| Crystal | Space group | Case | Functional | Remark | Result |
|---|---|---|---|---|---|
| BrCl₂LiMg(100) slab | No. 11 | 12.5 Å film | SG4 | - | EA 2.32 eV |
| ordered Sc₀.₈₇₅In₀.₁₂₅N | No. 47 | neutral vacant nitrogen site (Va_N) (site 2 of 5), 32-atom cell | HSE06 | - | computed widest gap in the density of states around EF 0.619 eV; computed energy separation between the highest filled and lowest empty states 0.000 eV |
| HfZrCo2Ni2In2 | P-4m2 | - | HSE12s | - | N(E) within ~0.4 eV of EF 0.258 states/eV per atom; spin polarization near the Fermi level -29.19 %; maximum spin magnetic moment on a single atom 1.979 Bohr magnetons |
| fergusonite LuO₄Ta | No. 15 | phosphorus replacing oxygen (P_O) (4-fold site), 6.25% P | r²SCAN | - | M_tot per cell 1 Bohr magnetons; maximum spin magnetic moment on a single atom 0.467 Bohr magnetons |
| Nb₁₀Si₇ | No. 162 | - | LDA | - | N(E) within ~0.4 eV of EF 0.507 states/eV per atom |
| AlIn₂PdRh₂Zr₃ | No. 38 | - | SevenNet-l3i5 (machine-learned potential) | - | average volume per atom 19.2 Å3/atom |
| Fe₄Ga₄Y₃ | No. 217 | - | PBEsol | without LO-TO splitting | top zone-centre optical mode 381 1/cm |
| ordered Ta₀.₅Nb₀.₅W | No. 47 | neutral vacant tantalum site (Va_Ta), 32-atom cell, from the pure elements | r²SCAN | - | E_form 3.72 eV |
| RbSTl(112̄0) slab | No. 156 | 10.7 Å film | HISS | - | ionization energy 4.37 eV |
| ordered Mg₀.₅Cd₀.₅S₀.₅Se₀.₅(100) slab | No. 31 | 8.3 Å film | LDA | - | ionization energy 6.22 eV |
| MgSc3Zn | Cmcm | - | PET-OMat-S (machine-learned potential) | - | ΔEf -0.13 eV per atom |
| SrBiO2Br | P21/m | (110) surface, 10.8 Å film | r2SCAN+rVV10 | - | computed direct band gap 3.655 eV |
| LaOSn | No. 129 | - | TM | - | average volume per atom 22.8 Å3/atom |
| Bi₂Ge₃O₉ | No. 176 | silicon replacing germanium (Si_Ge), 1 in 6 | MACE-MPA-0+D3(BJ) (machine-learned potential) | - | energy of substitution -3.45 eV |
| ZrTa2Si2 | P4/mbm | Hf substituting for Zr, 1 in 6 | SCAN+rVV10 | doubtful: it includes the strain energy of another functional's geometry | energy of substitution -0.02 eV |
| Ti2GaC MAX phase | P63/mmc | Tl substituting for Ga, 1 in 8 | PBEsol | - | energy of substitution 0.77 eV |
| F₆MoV | No. 148 | neutral molybdenum antisite on the vanadium site (Mo_V), 32-atom cell | r²SCAN | doubtful: two programs disagree under PBEsol | M_tot per cell 21 Bohr magnetons |
| CaPtZn₃(110) slab | No. 63 | 10.3 Å film | PBEsol | - | WF 4.06 eV |
| Co₇Ge₆Hf₄ | No. 229 | nickel replacing germanium (Ni_Ge), 1 in 12 | PBEsol | - | N(E) within ~0.4 eV of EF 0.503 states/eV per atom |
| Cu₂HgS₂SnTe₂ | No. 42 | silver replacing mercury (Ag_Hg), 1 in 4 | PBEsol | - | energy of substitution 0.07 eV |
| B2 ErZn | No. 221 | - | PBEsol+U+SOC | - | magnetic moment 1.50 μB per atom |
| Ca₃Ni₂Sn₄ | No. 12 | - | rVV10 | - | N(E) within ~0.4 eV of EF 0.553 states/eV per atom |
| Au₅Pt₄(110) slab | No. 139 | 12.1 Å film | HSE06 | doubtful | N(E) within ~0.2 eV of EF 0.428 states/eV per atom |
| Fe₃O₄ | No. 38 | boron replacing iron (B_Fe) (site 1 of 2), 1 in 18 | PBEsol | doubtful: it relaxed to a cell whose proportions differ from the given one's by over 8% | N(E) within ~0.4 eV of EF 0.669 states/eV per atom; spin polarization near the Fermi level -5.00 %; M_tot per cell 4.021 Bohr magnetons; maximum spin magnetic moment on a single atom 3.561 Bohr magnetons |
| Au₄MgTi(010) slab | No. 65 | 4.3 Å film | MS-PBEl | - | N(E) within ~0.2 eV of EF 1.053 states/eV per atom |
| C₂N₂H₅Cl | No. 36 | sheet, 3 layers | rVV10 | doubtful | EA 4.43 eV |
| Au₈Ga₂Sb | No. 12 | - | r²SCAN | doubtful: the k-mesh, or the interpolation on it, may be too coarse | N(E) within ~0.4 eV of EF 0.297 states/eV per atom |
| MnTa₄(110) slab | No. 87 | 5.1 Å film | HSE06 | - | N(E) within ~0.2 eV of EF 0.874 states/eV per atom |
| Ir₂Mg₃RhSn₃ | No. 189 | neutral rhodium interstitial (Rhᵢ), 27-atom cell, from the pure elements | rev-vdW-DF2 | doubtful: it includes the strain energy of another functional's geometry | E_form 2.23 eV |
| YSc4 | I4/m | (110) surface, 5.2 Å film | r²SCAN | - | N(E) within ~0.2 eV of EF 2.357 states/eV per atom |
| Nb₅Se₄ | No. 87 | rhodium replacing niobium (Rh_Nb) (12-fold site), 1 in 15 | r²SCAN | - | N(E) within ~0.4 eV of EF 0.525 states/eV per atom |
| InO₄Ta | No. 65 | - | GW (G₀W₀@r2SCAN) | - | computed band gap Eg 4.20 eV |